Calculated properties

At the r2SCAN on r2SCAN+rVV10 geometries level, a surface F atom (bonded to Hf, and to Hf of the adsorbate; 1.9 Å below the adsorbate-free surface's top heavy atom) beside intact adsorbed HfCp(NMe2)3 on amorphous HfO2 with 6.7 F per nm² (coverage 0.84 per nm²) (remark: one small patch, and a learned potential made the glass; the surface is metastable, as it has a lower form) shows a ground-state q_Bader(F) of -0.78 e and a F Bader charge (core-hole state, incl. hole charge) of -0.04 e.